Calculated properties

At the r2SCAN with the gap of HSE06, with independent particles level, AgAlTe2 (space group I-42d) shows a highest principal refractive index at 1550 nm of 2.75. According to HSE, tetragonal ordered In0.5Al0.5P (space group P-4m2) has a volume of 22.9 Å³ per atom. According to r²SCAN, hexagonal YNiIn (space group P-62m) has a resistivity at 300 K of a square wire 8 nm wide in r2SCAN, with any correction for spin-orbit coupling of 31.3 μΩ cm, a Drude lifetime of the electrons at 300 K in r2SCAN, with any correction for spin-orbit coupling of 7.3 fs, a phonon-limited resistivity at 77 K by Ziman's formula in r2SCAN, with any correction for spin-orbit coupling of 8.57 μΩ cm, a plasma energy in r2SCAN, with any correction for spin-orbit coupling of 3.77 eV, a rise of the phonon-limited resistivity with temperature at 300 K in r2SCAN, with any correction for spin-orbit coupling of 0.352 % per K and a ratio of the highest to the lowest resistivity by direction in r2SCAN, with any correction for spin-orbit coupling of 2.60. At the r²SCAN level, AlGeTe3 (space group P-31m) shows a formation energy of -0.30 eV per atom.